{"formula": "In5GaAl2O12", "sg": "P1, triclinic", "xc": "DFT-PBEsol", "static relative permittivity": 12.2}
{"formula": "Ba2Mg2CuAg", "sg": "Imma, orthorhombic", "xc": "rVV10", "remark": "doubtful: it includes the strain energy of another functional's geometry", "excess enthalpy over a mechanical mixture of P4/nmm BaMgCu and P4/nmm BaMgAg [meV atom⁻¹]": 4.608}
{"formula": "YAl2Ga2N5", "sg": "R3m", "xc": "DFT-PBEsol", "remark": "without LO-TO splitting", "highest-frequency Γ mode without LO–TO splitting [cm-1]": 769}
{"formula": "Cs2Rb2TlBr5", "sg": "C2", "xc": "HSE12s", "average volume per atom [Å3/atom]": 44.2}
{"formula": "Hf3WSe5Te3", "sg": "P3m1, trigonal", "xc": "r2SCAN+rVV10", "E_f [eV/atom]": -0.99}
{"formula": "Ni5SnSb", "sg": "P4/mmm, tetragonal", "xc": "DFT-PBEsol", "E_f [eV/atom]": -0.15}
{"formula": "Ge2Si", "sg": "Imm2, orthorhombic", "xc": "Tersoff (force field)", "average volume per atom [Å3/atom]": 21.7}
{"formula": "CdHg3ZnS5", "sg": "Imm2", "case": "at 2 GPa", "xc": "vdW-DF3-opt2", "remark": "doubtful: the gap is so narrow that the bands may be crossed or inverted", "calculated smallest valence-to-conduction band gap at the same k-point [eV]": 0.063}